At the r2SCAN level, In3GaTe4 (I422, #97) (-1.5% equibiaxial strain in (110)) shows a lattice constant a of 8.445 Å, a lattice constant c of 7.078 Å, a volumetric mass density of 6.084 g/cm^3, a mean nearest-neighbour (NN) spacing of 2.999 Å, a shortest Te–neighbor distance in the first coordination shell of 2.818 Å and a longest Te bond length in the first coordination shell of 2.827 Å. At the PBE0 level, marcasite FeS2 (+1.6% uniaxial strain parallel to [001]) shows a calculated minimum direct energy gap of 3.450 eV. According to PBEsol, an isolated sheet of PbCl2 (biaxially strained in plane by +3%) has a mean nearest-neighbour (NN) spacing of 2.913 Å, a vertical distance between the top and bottom atoms of 2.812 Å, a shortest Pb–neighbor distance in the first coordination shell of 2.913 Å and a longest Pb bond length in the first coordination shell of 2.913 Å. According to PBEsol, Li2PbSn (P4/mmm, #123) (remark: doubtful: the k-mesh, or the interpolation on it, may be too coarse) has a N(E) within ~0.2 eV of EF of 0.401 states/eV per atom and an average Fermi velocity of 9.944 10⁵ m/s.